Computed values

* beta-MnNi, uniaxial strain ε = +1.5% along [001]: BLYP lowest optical phonon frequency at Γ (imaginary shown as negative) 206.7 cm^-1
* chromium phosphide (CrP) in I41md, no. 109: DFT-r2SCAN lowest optical phonon frequency at Γ (imaginary shown as negative) 181.5 cm^-1